Calculated properties

trigonal silver fulminate (AgNCO) in R-3, Zn substituting for Ag, 1 in 6 by HSE06 => substitution energy 0.78 eV
Al₄Pt₃IrCa₂ in C222, Ga on the Al site (GaAl) (site 1 of 3), site fraction 1/12 by SOGGA11 => density of states within about 0.4 eV of the Fermi level 0.403 states/eV per atom
CuGePSe in R3m, neutral P-on-Se antisite defect (PSe), 28 atoms/cell by HSE06 => density of states within about 0.4 eV of the Fermi level 0.152 states/eV per atom
Sn₃Si₂GeN₈ in Cm by GW (G₀W₀@PBEsol) => calculated band gap 2.24 eV
SnSiBi2Te6 in P31m by rev-vdW-DF2 => formation energy -0.15 eV per atom
LaCaSe₂ in I4₁/amd, Br on the Se site (BrSe), site fraction 1/16 by r²SCAN+SOC => density of states within about 0.4 eV of the Fermi level 0.408 states/eV per atom
L12 GaFe₃, In on the Ga site (InGa), site fraction 1/8 by PBEsol => substitution energy 1.37 eV
Sb₄Te₂Se in C2/m, neutral Sb-site vacancy (VSb) (site 4 of 4), 42-atom supercell, referenced to the pure elements by PET-OMAD-S+D3(BJ) (machine-learned potential) => formation energy 1.01 eV